compound, space group, case, functional, remark, result, experimental value
PtNiSi, "P6₃/mmc, #194", at 2.5 GPa, DFT (PBE), -, DOS(EF) 0.626 states/eV per atom, -
CuPt-ordered InGaAs2, R3m, -, MACE-MPA-0+D3(BJ) (machine-learned potential), -, average volume per atom 26 Å³/atom, -
γ-Nb₄N₃, "I4/mmm, #139", +2% biaxial strain in the (001) plane, DFT (PBEsol), -, εzz (z normal to the (001) plane) -0.830 %, -
ordered TiPtSi₀.₅Ge₀.₅, "P4̄m2, #115", -0.8% biaxial strain in the (001) plane, PET-OMat-S (machine-learned potential), -, average volume per atom 17 Å³/atom, -
CoCl₂ (cobaltous chloride), -, "sheet, +1.5% uniaxial strain along a shortest lattice vector, other dimensions held", DFT (r2SCAN), -, EA 5.4 eV, -
Rb₂Nb₄Cr₂O₁₃, "C2/m, #12", -, PBE+U, -, max. atomic spin moment ms 3.710 μ_B, -
AsTaF8, Cmmm, at 2 GPa, PBE+D3(BJ), -, unit cell dimension a 5.740 Å; cell length b 7.082 Å; cell parameter along the c axis 6.759 Å; ρ_calc 4.930 g/cm³; nearest-neighbor distance averaged over all atoms 1.905 Å; minimum first-shell distance around Ta 1.888 Å, -
Li₃Mg, "Fm3̄m, #225", -, MACE-MPA-0 (machine-learned potential), -, isotropic shear modulus μ (Hill approximation) 11.81 GPa; Young's modulus (Voigt–Reuss–Hill average) 29.84 GPa; C11 27.80 GPa; C12 17.69 GPa; C44 20.58 GPa; Poisson's ratio (Hill) 0.264, -
NbWO₅, "I4mm, #107", at 4.5 GPa, DFT (PBE), -, average volume per atom 18 Å³/atom, -
B2 CoFe, Pm-3m, -2.4% biaxial strain in the (001) plane, DFT (PBEsol), -, lowest Γ-point phonon frequency excluding acoustic modes (imaginary reported as negative) 255.2 1/cm, -
TiNbGe2Si2, C2, -, DFT (PBE), -, DOS within ~0.2 eV of EF 0.280 states/eV per atom, -
GePb₃C₃Sn, "Pmm2, #25", -2.25% uniaxial strain along [100], DFT (r2SCAN), doubtful, strain energy Es 3.977 meV per atom, -
Mg5S3Se2, I-4m2, -, DFT (r2SCAN), -, average volume per atom 24 Å³/atom, -
LaPt₅, "P6/mmm, #191", -, DFT (r2SCAN), doubtful, DOS within ~0.2 eV of EF 0.691 states/eV per atom, -
Mn₃SnN, "R3̄m, #166", +1% biaxial strain in the (0001) plane, LAK, -, net magnetic moment μ 0.0 μB/atom, "unstrained Mn3SnN (perovskite, Pm-3m): saturation moment per atom 0.396 μB (ferromagnetic, per Mn atom)"
La₂O₂Se (lanthanum oxyselenide), "P3̄m1, #164", -, DFT (r2SCAN), -, directional harmonic mean hole mass ⟨1/mh*⟩⁻¹ 1.002 m_0, -